Calculated properties

Q: What does DFT-HSE06 give for a Ga-on-Al substitution paired with the O vacancy in α-Al₂O₃ (lowest-energy structure taken separately for each charge) (remark: not checked against measurements)?
A: The minimum principal component of the elastic dipole tensor for q = 0 (positive = expansive) is -1.9 eV, the P2 (q = 0), elastic dipole tensor eigenvalue with P1 ≤ P2 ≤ P3 (positive for expansion) is 2.6 eV and the maximum eigenvalue of the elastic dipole tensor Pij for q = 0 (positive = expansive) is 5.8 eV.

Q: What does rev-vdW-DF2 give for CH₃NC(CH₃)NCH₂ adsorbed on the Ru(101̄5) surface precovered with 17.7 × 10^14 Si atoms/cm² (A = 1.35 nm²) (remark: this method missed its lab check on clean surfaces; an adsorbed state may be short-lived; the layer is metastable)?
A: The binding energy to the surface (negative if bound) is -3.58 eV and the change in adsorption energy relative to the clean surface (positive = weaker binding) is 0.16 eV.

Q: What does PBEsol on rescaled r²SCAN geometries give for the bound He–vacancy pair, with the vacancy on the C site, in hexagonal WC (space group P6̄m2) (He coordinated by 4 W and 1 C, vacancy formation energy included, He referenced to He gas and removed C to elemental C) (remark: not checked against measurements)?
A: The energy of solution ΔE_sol (ZPE not included) is 6.34 eV and the ΔE_sol (with r2SCAN ZPE correction) is 6.43 eV.

Task: estimate the r²SCAN+rVV10 result for one Kr atom in a-Sc₂O₃ (at one cell's bottleneck, in a ring of 5 Sc and 5 O atoms, centred 0.7 Å from the nearest atom of the undisturbed glass, closest contact Kr to Sc 2.52 Å) (remark: not checked against measurements; a learned potential made the glass; bonds of the glass change; counted from a lower form of the glass; one of the path's saddles is unconfirmed, so the barrier may be too low; a lower path may be missing).
Answer: energy barrier for permeation from the gas phase to the highest saddle point on the most favourable path through the glass 6.49 eV, migration energy Em (deepest site to the peak of the lowest-barrier path across the glass) 4.26 eV and zero-point energy (ZPE) correction to the energy barrier for permeation 0.03 eV